formula, case, theory, remark, result
"slab model of the monoclinic HfO2 (011) surface (P21/c, free-standing, 8 cation layers)", "at +1.5% biaxial strain, bare", LDA on r2SCAN+rVV10 geometries, not checked against measurements, "surface energy (mean of both faces, relative to the equally strained crystal) 1.76 J/m2; energy relative to the bulk monoclinic (P21/c) phase without strain 557.3 meV per cation; energy of the equally strained crystal that it was cut from relative to the bulk monoclinic (P21/c) phase without strain 30.6 meV per cation; magnitude of the difference between its faces' vacuum levels 0.00 eV"
unsupported 6-cation-layer (110) slab cleaved from ferroelectric o-Hf0.5Zr0.5O2 (Pca21), "polar axis c, Hf and Zr in alternate planes, bare", LDA on r2SCAN+rVV10 geometries, not checked against measurements, surface energy (mean of both faces) 1.77 J/m2; energy relative to the bulk monoclinic (P21/c) phase 720.6 meV per cation; energy of the crystal that it was cut from relative to the bulk monoclinic (P21/c) phase 43.9 meV per cation; magnitude of the difference between its faces' vacuum levels 0.00 eV
"antipolar o-ZrO2 (100) film (Pbca, freestanding, 6 cation layers thick)", "indexed on a 10.1 × 5.3 × 5.1 Å cell, with 2 H2O taken up on each face per 27 Å² cell", one-shot HSE06 on r2SCAN+rVV10 orbitals and geometries, the same calculation in r2SCAN+rVV10 missed its lab check, "surface energy (mean of both faces, relative to the crystal and free H2O at 0 K) -0.03 J/m2; energy change from the bare film (per H2O taken up, negative if favorable) -1.494 eV"